Calculated properties

BST 50/50 (space group P4/mmm), biaxially strained by +1.2% in the (100) plane
functional: GGA-PBE
remark: doubtful
hole effective mass (harmonic mean over directions): 1.186 m_e

GeSc4Te7 (space group P-3m1)
functional: LDA (VWN)
hole effective mass (harmonic mean over directions): 0.392 m_e

MgZn3O4 (space group Pmm2), +1.6% uniaxial strain along [100], other dimensions held
functional: r²SCAN
remark: doubtful
hole effective mass (harmonic mean over directions): 0.702 m_e

strontium zirconium tin oxide (Sr2ZrSnO6) (space group P4/mmm)
functional: r²SCAN
remark: doubtful
hole effective mass (harmonic mean over directions): 1.166 m_e

hafnium titanium oxide (HfTi3O8) (space group Pmmm)
functional: r²SCAN
hole effective mass (harmonic mean over directions): 2.173 m_e

GeTiO4 (space group Cmmm), using the GeSiO4 cell parameters
functional: r²SCAN
hole effective mass (harmonic mean over directions): 1.404 m_e

gallium aluminum antimonide (GaAl2Sb3) (space group Imm2), +2% strain applied along the [010] axis
functional: r²SCAN
hole effective mass (harmonic mean over directions): 0.140 m_e

potassium tantalum niobium oxide (K2TaNbO6) (space group P4/mmm), under 4 GPa
functional: rSCAN
remark: doubtful
hole effective mass (harmonic mean over directions): 1.438 m_e

Mg2LuTaO6 (space group P4/mmm)
functional: r²SCAN
remark: doubtful
hole effective mass (harmonic mean over directions): 0.729 m_e

copper scandium aluminum oxide (Cu2ScAlO4) (space group P2/m)
functional: GGA-PBEsol
remark: doubtful
hole effective mass (harmonic mean over directions): 1.186 m_e

lutetium gallium oxide (LuGaO3) (space group P63/mmc), [0001]–[11-20] shear strain: +2.25%
functional: LAK
hole effective mass (harmonic mean over directions): 1.221 m_e
total energy per atom referenced to zero strain: 2.075 meV atom⁻¹
shear stress σ_s: 2.521 GPa

tin monocarbide (space group R3m), biaxially strained by +1.5% in the (0001) plane, cell otherwise fixed
functional: GGA-PBE
hole effective mass (harmonic mean over directions): 0.135 m_e
total energy per atom referenced to zero strain: 7.109 meV atom⁻¹
average in-plane stress (tensile positive): 4.467 GPa

barium gold oxide (BaAu2O4) (space group I41/a)
functional: GGA-PBEsol
remark: doubtful
hole effective mass (harmonic mean over directions): 2.253 m_e

Li2S (space group Pn-3m)
functional: WC
hole effective mass (harmonic mean over directions): 2.788 m_e

Sn2HfSiO8 (space group P2)
functional: r²SCAN
remark: doubtful
hole effective mass (harmonic mean over directions): 2.363 m_e

GeSi2O6 (space group C222), +0.5% strain applied along the [001] axis
functional: r²SCAN
remark: doubtful
hole effective mass (harmonic mean over directions): 2.881 m_e